K4NbO4 (space group P-421c)
functional: DFT-r2SCAN
density: 2.33 g cm⁻³
formation energy with respect to competing phases: 140 meV per atom
crystal binding energy relative to isolated atoms: 4.34 eV atom⁻¹
N(E$_F$): 0.17 per eV per atom

Cd$_2$Si$_3$Se$_7$S (space group Cm, No. 8)
functional: DFT-r2SCAN
density: 3.79 g cm⁻³
formation energy with respect to competing phases: 22 meV per atom
crystal binding energy relative to isolated atoms: 3.44 eV atom⁻¹

ZnCrTeO6 (space group P42nm)
functional: r²SCAN+U
density: 6.00 g cm⁻³
formation energy with respect to competing phases: 42 meV per atom

Nb5VGa2 (space group P-4m2)
functional: DFT-r2SCAN
density: 8.10 g cm⁻³
formation energy with respect to competing phases: 68 meV per atom
crystal binding energy relative to isolated atoms: 5.52 eV atom⁻¹
N(E$_F$): 1.12 per eV per atom

MgAl$_2$Zr$_7$N$_{11}$ (space group Cm, No. 8)
functional: DFT-PBEsol
density: 5.69 g cm⁻³
formation energy with respect to competing phases: 61 meV per atom
N(E$_F$): 0.19 per eV per atom

Ti$_6$Ru$_3$Os$_3$AsP$_5$ (space group P31m, No. 157)
functional: DFT-r2SCAN
density: 9.18 g cm⁻³
formation energy with respect to competing phases: 44 meV per atom
crystal binding energy relative to isolated atoms: 6.01 eV atom⁻¹
N(E$_F$): 0.81 per eV per atom

Ta3WS8 (space group Imm2)
functional: vdW-DF-cx
density: 7.39 g cm⁻³
formation energy with respect to competing phases: 8 meV per atom
N(E$_F$): 0.57 per eV per atom

rubidium metatitanate (Rb$_2$TiO$_3$) (space group Cmce, No. 64)
functional: r²SCAN+U
density: 3.70 g cm⁻³
formation energy with respect to competing phases: 12 meV per atom

ScPd$_5$As (space group P4/mmm, No. 123)
functional: DFT-r2SCAN
density: 9.66 g cm⁻³
formation energy with respect to competing phases: -25 meV per atom
crystal binding energy relative to isolated atoms: 4.65 eV atom⁻¹
N(E$_F$): 0.23 per eV per atom

TiWMoO$_8$ (space group P2$_1$, No. 4)
functional: r²SCAN+rVV10
density: 5.96 g cm⁻³
formation energy with respect to competing phases: 19 meV per atom
crystal binding energy relative to isolated atoms: 6.34 eV atom⁻¹

FeRu$_2$Al$_4$Si (space group P4/mmm, No. 123)
functional: DFT-r2SCAN
density: 6.33 g cm⁻³
formation energy with respect to competing phases: 133 meV per atom
crystal binding energy relative to isolated atoms: 5.05 eV atom⁻¹
N(E$_F$): 0.17 per eV per atom

Hf$_6$CN (space group P-31c, No. 163)
functional: DFT-r2SCAN
density: 12.86 g cm⁻³
formation energy with respect to competing phases: 61 meV per atom
crystal binding energy relative to isolated atoms: 7.14 eV atom⁻¹
N(E$_F$): 0.68 per eV per atom